First-principles data

Calculations on the reaction CH3CNHCH* → CH3CNHC* + H* on Ru(0001) with rev-vdW-DF2 (remark: not checked against measurements) yield an energy of reaction with all species adsorbed separately of -0.28 eV.